r²SCAN+rVV10 with HSE06 band edges gives monolayer WSe2 stacked on monolayer MoSSe a conduction band step from MoSSe to WSe2 of 0.122 eV.
r²SCAN+rVV10 with HSE06 band edges predicts that monolayer PtTe2 stacked on monolayer PtSSe has a conduction band step from PtSSe to PtTe2 of -0.0635 eV.
r²SCAN+rVV10 with HSE06 band edges predicts that monolayer CdI2 stacked on monolayer MoO3 (remark: unreliable, as it has next to no gap) has a conduction band step from MoO3 to CdI2 of 2.64 eV.
r²SCAN+rVV10 with HSE06 band edges gives monolayer SnSe2 stacked on monolayer MoSi2N4 a conduction band step from MoSi2N4 to SnSe2 of -1.45 eV.